We ran MACE-MPA-0 (machine-learned potential) on FeNiBi2 (Cmmm) (+1.2% uniaxial strain along [100]) and found that its E<sub>strained</sub> − E<sub>unstrained</sub> is 0.571 meV/atom and its stress along the uniaxial loading direction (positive for tension) is 0.729 GPa. We ran PBE+D3(BJ) on 4H-SnSe2 (P63mc) (-3% biaxial strain in the (0001) plane) and found that its E<sub>strained</sub> − E<sub>unstrained</sub> is 18.41 meV/atom and its mean biaxial stress (tension positive) is -4.028 GPa. When PbFCl-type CaFCl (ε<sub>biax</sub> = +2.4% in the (100) plane) is calculated with r2SCAN, the E<sub>strained</sub> − E<sub>unstrained</sub> is 5.297 meV/atom and the mean biaxial stress (tension positive) is 2.249 GPa. We ran PET-MAD-S 1.6 (machine-learned potential) on scandium aluminate perovskite (No. 62) (ε<sub>biax</sub> = +2.4% in the (001) plane) and found that its E<sub>strained</sub> − E<sub>unstrained</sub> is 13.70 meV/atom and its mean biaxial stress (tension positive) is 9.497 GPa.